Calculated properties

CuRh$_{5}$Ti$_{4}$ [P4/mmm, tetragonal], neutral Cu monovacancy (V$_{Cu}$), 40-atom host supercell by DFT (r2SCAN) => average outward movement of the atoms coordinating the defect site -0.036 Å, largest atomic shift in the host crystal 0.052 Å
(11-20) Al$_{4}$GaN$_{2}$As$_{3}$ surface [R3m, rhombohedral], 3.7 Å slab by DFT-PBEsol (remark: doubtful: the cells may differ in a second way, such as a distortion that only some of them made, so their differences needn't come from the stated change) => ionization potential (IP) 5.46 eV
In$_{3}$Zn$_{2}$, (100)-oriented film, ~11 Å thick by EV93 => density of states N(E) averaged over approximately E$_{F}$ ± 0.2 eV 0.434 states/eV per atom
Ca4Al6O13 [I-43m], Hg substituting for Al, 1 in 12 by PBEsol+D3(BJ) => net spin magnetic moment per cell 1 Bohr magnetons, largest local spin magnetic moment μ$_{spin}$ 0.118 Bohr magnetons
CoIr$_{8}$ [I4/mmm, tetragonal], neutral Co antisite on the Ir site (Co$_{Ir}$) (next to 2 Co and 10 Ir), 27-atom host supercell by DFT (r2SCAN) (remark: doubtful) => net spin magnetic moment per cell 5.627 Bohr magnetons
(100) Al$_{4}$GaAs$_{5}$ surface [I-4m2, tetragonal], 8.0 Å slab by hybrid DFT (HSE06) => EA 4.00 eV
In$_{4}$Se$_{3}$S [P2/m, monoclinic], free-standing 2D crystal, 1-layer by r²SCAN+D3(BJ) => formation energy from the elements -0.63 eV atom⁻¹
(111) Pt$_{3}$Rh surface [Pm-3m, cubic], 9.0 Å slab by hybrid DFT (HSE06) (remark: doubtful) => density of states N(E) averaged over approximately E$_{F}$ ± 0.2 eV 1.213 states/eV per atom